First-principles data

1. TiCrN2 in P4/nmm, no. 129, 4:4 superlattice: GGA-PBE (remark: not the ground state) DOS near EF (about ±0.4 eV) 0.570 states/eV per atom, DOS spin polarization near EF 28.44 %, largest local magnetic moment (spin contribution) 2.376 Bohr magnetons